First-principles data

crystal, symmetry, system, theory, remark, result
a 4-atom Rh cluster on bare rutile TiO2(110), -, "lowest form found, unreacted with the surface", r²SCAN+rVV10, this method missed its lab check; depends on the slab's thickness, "binding energy per atom relative to isolated adatoms (positive = bound) 1.03 eV; adatom detachment energy (one atom, final state an isolated adatom) 1.66 eV; energy per atom relative to the bulk metal 2.11 eV; E_bind per atom, free-atom reference (positive = stable) 3.68 eV; energy cost of dividing into two surface-bound clusters with 2 and 2 atoms 1.59 eV"
gas-phase reaction HfCp2Cl2 + Si(NH2)3 → HfCp2Cl + SiCl(NH2)3, -, "second reactant: a molecular model of a K centre, which is a threefold Si with an unpaired electron; surface modeled: silicon nitride", PBE0-D3(BJ)//ωB97X-D3(BJ), not checked against measurements; a far lower saddle may exist; strong spin-orbit coupling is left out, ΔH‡(298 K) relative to separated reactants on the doublet surface 1.7 kJ mol⁻¹
"p(2×2)-O/Ir(111) (0.25 ML, fcc hollow)", -, "surface Ir atom (bonded to 9 Ir, and to Cl of the adsorbate; 1.2 Å below the adsorbate-free surface's top heavy atom) beside adsorbed atomic Cl, adsorbate coverage of 0.98 per nm²", r²SCAN ΔSCF on r²SCAN+rVV10 geometries, -, "Fermi-referenced Ir 4f7/2 XPS binding energy calibrated to a single measured peak 60.57 eV; Ir 4f7/2 BE shift from the substrate signal -0.24 eV; Ir 4f7/2 CLS in the initial-state approximation, relative to the substrate peak -0.29 eV; final-state term of ΔE_B(Ir 4f7/2) relative to the substrate peak 0.05 eV"
"Mo(110), with half a layer of O in threefold hollows (2×1)", -, "Zr atom (in C9H17N2Zr; bonded to 2 N and 5 C, and to 2 O of the surface) of reacted ZrCp(NMe2)3 (split into C9H17N2Zr (on Mo and O) and C2H6N (on Mo)), coverage 0.89 per nm²", PBEsol ΔSCF on r²SCAN+rVV10 geometries, "its lab check passed, but had no case like this; its calibration, in a metal, may not carry over; other products may be lower; less sure for a transition metal in a compound", Fermi-referenced Zr 3d5/2 XPS binding energy calibrated to a single measured peak 180.64 eV
"H-terminated Si(100)-(2×1), one H per dimer atom", -, "etch step (*Ge)2(*SiH)SiF + HF(g) + H2O(g) → (*Ge)(*SiH)SiF2 + *GeH + H2O(g) (HF breaking the Si-Ge back bond, with H2O as the proton's relay; Ge in place of two of the site's Si neighbours), surface unit cell of 1.18 nm²", rev-vdW-DF2//r²SCAN+rVV10, r2SCAN+rVV10 missed its lab check on barriers; a higher saddle may lie on the way; the saddle covers only a later part of the step; the saddle covers only part of the step, reverse reaction barrier with the products still adsorbed 1.14 eV
alpha-Al2O3, R-3c, H_O center, r²SCAN with HSE06 band edges, the carriers may be the host's own; a charge may not be stable; the host's gap may be too narrow; the carriers probably lie mostly on the host's atoms; this method missed its lab check, (+1/0) defect level above the top of the valence band 7.04 eV; (+1/0) defect level below the bottom of the conduction band 1.07 eV; (0/-1) defect level above the top of the valence band 7.16 eV; (0/-1) defect level below the bottom of the conduction band 0.95 eV
gas-phase dissociative electron attachment e⁻ + TeCl(SMe) → TeCl⁻ + SMe, -, -, ωB97M-V//ωB97X-D3(BJ), not checked against measurements, thermochemical threshold E_th(0 K) -0.15 eV
amorphous In2O3, -, "In atom (bonded to 5 O at 2.13 to 2.17 Å), defect-free, quenched sample 4", r²SCAN with semicore states, "such values missed their lab check, which had only other elements; a learned potential made the glass", ¹¹⁵In NMR quadrupolar coupling parameter C_Q 282 MHz
"the aqueous conversion of [NbO(C6H5O2)(OH)2(H2O)] (distorted octahedral, singlet, ligand bound by 1 phenolic O and 1 phenolic OH, protonated at coordinated phenolic O) to [Nb(C6H4O2)(OH)3(H2O)] (octahedral, singlet, ligand bound by 2 phenolic O)", -, "balanced by liquid water; ligand, in any protonation state: catecholate", PBE0-D3(BJ)/SMD//B3LYP-D4 with no outer waters, not checked against measurements, ΔG⦵ at 25 °C -11.8 kJ mol⁻¹
"F_i defect in amorphous In-Ga-Zn oxide, cation ratio In:Ga:Zn = 1:2:1", -, "at a site where it rests at charge -1 as a fluoride ion, with F bonded to Ga at 1.81 Å, Fermi level at the conduction band minimum, against ½F2", HSE06 (relaxed in HSE06), a learned potential made the glass; not checked against measurements; one site in one model, E_f (q = -1) -3.34 eV
gas-phase reaction TaCl4(dmp) → TaCl4 + dmp, -, dmp: 3-dimethylaminopropyl, a collision-limit estimate on ωB97M(2)//PBE0-D3(BJ), not checked against measurements, "log10 k_∞ (s⁻¹), upper bound, 200 °C -13.9; log10 k_∞ (s⁻¹), upper bound, 300 °C -7.7; log10 k_∞ (s⁻¹), upper bound, 400 °C -3.4"
c-[C(C(CH)(CH3))CHCHC(CH2)CHCH]* + O* → c-[C(C(C)(CH3))CHCHC(CH2)CHCH]* + OH* on Ru(0001), -, -, rev-vdW-DF2, not checked against measurements, reaction energy with each species adsorbed separately 0.38 eV
gas-phase dissociative ionization e⁻ + Zr(iPr)Cl3 → ZrCl3 + iPr⁺ + 2 e⁻, -, -, PBE0-D3(BJ)//ωB97X-D3(BJ), not checked against measurements, thermochemical threshold E_th(0 K) 9.97 eV
non-crystalline Al2SiO5, -, "one Ar atom, at one cell's limiting aperture, a ring window of 5 Al, 2 Si and 7 O atoms, centered 1.48 Å from the closest atom of the undeformed glass, nearest contact Ar–O 2.46 Å", PBE0-D3(BJ) on r²SCAN+rVV10 geometries, not checked against measurements; a learned potential made the glass; bonds of the glass change, "percolation barrier for permeation through the glass, measured from the free gas 2.51 eV"
4H-SiC, P63mc, "interstitial Co, net spin 1 μB at charge 0 and 0 μB at charge -1", DD-r²SCAN, "one charge is never the lowest (negative U); from an extrapolated curve; such barriers missed their lab check, and real ones can be far lower", "classical thermal barrier for hole capture from the 1D configuration-coordinate model, starting charge state -1 2.45 eV"
"Li single atom + V_S(top) + V_S(bottom), nearest pair, in free-standing 1T-PtS2 monolayer", -, -, rev-vdW-DF2 on r²SCAN+rVV10 geometries, not checked against measurements; the empty opening is metastable, cross-layer diffusion barrier starting at the landing site 1.48 eV
"ZrCp(NMe2)3 adsorbed on dried amorphous SiO2, with strained, exposed Si and 1.4 free OH per nm²", -, "coverage 0.69 × 10¹⁴ cm⁻², molecular state", HSE06-D3//r²SCAN+rVV10, "the same calculation in r2SCAN+rVV10 missed its lab check; partly dissociated, with a bond stretched by over 18%; one small patch, and a learned potential made the glass; the surface is metastable, as it has a lower form; at best metastable, as a reacted form is lower in r2SCAN+rVV10", E_ad (negative values indicate attraction to the surface) -3.49 eV
a Ga dangling bond (backed by three N) with added OH near the interface of SiO2 on the polar faces of GaN, -, "0.7 Å into the GaN from interface 1, the Ga face, (0001), of GaN against SiO2", r2SCAN, one site in one model; shallow levels aren't counted; a lower structure may be missing; the passivant also bonds to other atoms; the defect moves or rebonds away from this site, lowest-energy charge state with the Fermi level at the GaN valence band edge 2 e; stable defect charge state at E_F = E_C of GaN 0.00 e
gaseous Al(NCO)2, -, name: bis(isocyanato)aluminium, PBE0-D3(BJ)//ωB97X-D3(BJ), not checked against measurements, vertical ionization potential 8.75 eV; adiabatic IP 7.70 eV; EA (vertical) 1.74 eV; adiabatic electron affinity 2.26 eV; E(neutral) − E(anion) at the anion's equilibrium geometry 2.83 eV
monoanion [Si(C2H4NO2)2(OH)3]⁻ in water solution, -, "trigonal bipyramidal, singlet, ligand bound by 2 amine N; ligand, in any protonation state: glycinate", ωB97M-V/SMD//B3LYP-D4 with no outer waters, -, Si–N(amino) WBI 0.43; min. Si–O(hydroxo) Wiberg bond order (WBO) 0.71; largest Wiberg index between silicon and any coordinated OH⁻ 0.76
ordered Ge0.25Si0.75, P-4m2, "Ir_Ge center, ordered alloy", r2SCAN, the spin is unsure, "number of singly occupied orbitals in the +1 charge state 0.0; number of singly occupied orbitals in the 0 charge state 1; number of singly occupied orbitals in the -1 charge state 0.0; m_loc(Ir), q = 0, PAW-sphere projection 0.21 Bohr magnetons"
ordered Hf0.5Zr0.5O2, Pc, "nearest-neighbor Mg_Hf–N_O pair, ordered alloy, ground-state structure in each charge state", HSE06, not checked against measurements, "trace of the relaxation volume tensor for q = +2, E_F at the VBM 3.8 Å³; relaxation volume ΔV_rel of the +2 charge state, Fermi energy at the conduction band edge 7.3 Å³"
H_i in a-In-Zn-O (In:Zn = 1:2), -, "q = -1, O–H group with O–Zn = 1.96, 2.18 Å, O–In = 2.28 Å, H···O = 1.71 Å to the next O", r2SCAN, a learned potential made the glass; this method's wavenumbers just missed their lab check, harmonic O–H bond-stretching wavenumber 3023 cm^-1; interatomic distance of the O–H bond 1.000 Å; Bader charge of H 0.63 e
"fluorinated rutile SnO2(110), with 4.7 terminal F and 4.7 bridging F per nm², after replacing 0.8 O per nm² by 2 F each", -, 1.29 nm² cell, r²SCAN+rVV10, "a rebuilt layer, which a real surface needn't reach; from a provisional projection; sensitive to the slab's thickness", "mean ICOHP for F-Sn pairs where the added F binds to 1 Sn -6.55 eV; mean BO(F–Sn) by ICOBI, added F bonded to 1 Sn 0.68"